CaTc₂O₈ [P3̄m1] was studied in r2SCAN+rVV10, where its ΔE(VB1–VB2) equals 0.00 eV.

CaSeO₃·6H₂O [R3] was studied in r2SCAN+rVV10, where its ΔE(VB1–VB2) equals 0.42 eV.

Within r2SCAN+rVV10, C₁₃H₁₂Cl₂N₂OZn [P1̄] is found to have a ΔE(VB1–VB2) of 0.20 eV.

Within r2SCAN meta-GGA, SrHfSi₃O₉ [P6̄c2] is found to have a ΔE(VB1–VB2) of 0.12 eV.

Within r2SCAN+rVV10, TlHoS₂ [R3̄m] is found to have a ΔE(VB1–VB2) of 1.03 eV.

Within r2SCAN meta-GGA, PbGaTaO₅ [C2/c] is found to have a ΔE(VB1–VB2) of 0.89 eV.

BaSn3S4 [Pm] was studied in r2SCAN+rVV10, where its ΔE(VB1–VB2) equals 0.44 eV.

Within r2SCAN+rVV10, MgHg2CdSe4 [I-42m] is found to have a ΔE(VB1–VB2) of 0.00 eV.

chalcopyrite InGaAs₂ was studied in r2SCAN+rVV10, where its ΔE(VB1–VB2) equals 0.00 eV.

Mg3Sn2O7 [Cmc21] was studied in r2SCAN meta-GGA, where its ΔE(VB1–VB2) equals 0.00 eV.

Within r2SCAN+rVV10, CsPrTiS₄ [P2₁/m] is found to have a ΔE(VB1–VB2) of 0.00 eV.

Sr₂PdMoO₆ [C2/m] was studied in r2SCAN meta-GGA, where its ΔE(VB1–VB2) equals 0.21 eV.

Ca₃ScRhO₆ [R3̄c] was studied in r2SCAN meta-GGA, where its ΔE(VB1–VB2) equals 0.08 eV.

CeBr2Cl6 [C2/c] was studied in r2SCAN+rVV10, where its ΔE(VB1–VB2) equals 0.18 eV.

Within r2SCAN+rVV10, Cs₂LiCdBr₅ [Cmc2₁] is found to have a ΔE(VB1–VB2) of 0.00 eV.

Within r2SCAN+rVV10, Fr₃GaO₃ [C2/m] is found to have a ΔE(VB1–VB2) of 0.00 eV.

RbKAs₃ [Fmmm] was studied in r2SCAN+rVV10, where its ΔE(VB1–VB2) equals 0.80 eV.

Within r2SCAN+rVV10, Ag₃NbSe₄ [P4̄3m] is found to have a ΔE(VB1–VB2) of 0.00 eV.

Within r2SCAN meta-GGA, CaSn₂O₅ [Cmcm] is found to have a ΔE(VB1–VB2) of 0.11 eV.

SrB₄O₇ [Pmn2₁] was studied in r2SCAN meta-GGA, where its ΔE(VB1–VB2) equals 0.00 eV.

RbBiCr₄O₁₄ [P2₁/c] was studied in r2SCAN meta-GGA, where its ΔE(VB1–VB2) equals 0.00 eV.

C22H28Br2N4O2PtS2 [P-1] was studied in r2SCAN+rVV10, where its ΔE(VB1–VB2) equals 0.04 eV.

BaSn(AsO₄)₂ [P3̄] was studied in r2SCAN meta-GGA, where its ΔE(VB1–VB2) equals 0.00 eV.

Within r2SCAN+rVV10, RbNaBr2 [R-3m] is found to have a ΔE(VB1–VB2) of 0.00 eV.

Within r2SCAN+rVV10, C4H6AgN3O5 [Pnma] is found to have a ΔE(VB1–VB2) of 0.00 eV.

Within r2SCAN+rVV10, Mo₂TeSe₃ [P6̄m2] is found to have a ΔE(VB1–VB2) of 1.08 eV.

Within r2SCAN+rVV10, Al2Se2ICl [Cm] is found to have a ΔE(VB1–VB2) of 0.70 eV.

Within r2SCAN+rVV10, CsTl₄Br₅ [Immm] is found to have a ΔE(VB1–VB2) of 0.22 eV.

Within r2SCAN meta-GGA, La₂MgZnS₅ [Cmc2₁] is found to have a ΔE(VB1–VB2) of 0.02 eV.

Within r2SCAN+rVV10, C22H16Cd2N6O8 [P-1] is found to have a ΔE(VB1–VB2) of 0.75 eV.

Within r2SCAN+rVV10, ErOBr [P4/nmm] is found to have a ΔE(VB1–VB2) of 0.03 eV.

(H₃O)ClO₄ [P2₁/c] was studied in r2SCAN+rVV10, where its ΔE(VB1–VB2) equals 0.00 eV.